Simulation summary

According to transition-state theory on HSE06-D3(BJ)//r2SCAN+rVV10, the reaction Ru(tmm)(CO)3 → Ru(tmm)(CO)2* + CO (Ru(tmm)(CO)3 = tricarbonyl(trimethylenemethane)ruthenium) on methylated a-SiO2 slab modeling SiOCH, bearing 2.8 Si-CH3 groups and 1.4 OH groups per nm² (supercell area 1.45 nm², p_gas = 10 Pa) (remark: r2SCAN+rVV10 missed its lab check on sticking probabilities; one patch of a glass that a learned potential made; the slab may have a lower form; with estimated vibrations) has a log10[k(250 °C)/s⁻¹] for the adsorbed precursor state reacting of -4.7.